formula; symmetry; functional; ΔH_f [eV per atom]
Hf4O2AsTe; P-6m2; DFT (PBEsol); -1.4
AuIn3P2Te2; P-4m2; r2SCAN meta-GGA; -0.3
CdZn4S3Te2; Imm2; vdW-DF-C09; -0.6
Hf2Ti2CN; Pm; DFT-LDA; -1.1
La-Lu-In compound LaLu2In; P4/mmm; r2SCAN meta-GGA; -0.3
La2PtCuZn4; Amm2; r2SCAN+SOC; -0.5
La6N2Se3S; C2; HSE06 hybrid DFT; -1.9
Ag-Cu-Pt compound AgCu3Pt2; P3m1; DFT (PBEsol); -0.1